Within rev-vdW-DF2, the dissociation of adsorbed RuO₄ into adsorbed RuO₃ and O on Ru(101̄1) (remark: it probably has a faster way to split) is found to have a Ru-O distance in the transition state (breaking bond) of 2.86 Å, a magnitude of the transition state's imaginary frequency (rigid slab) of 49 cm-1, a net Bader charge on the adsorbate in the transition state of -2.09 e and a zero-point correction to the forward barrier of 0.00 eV.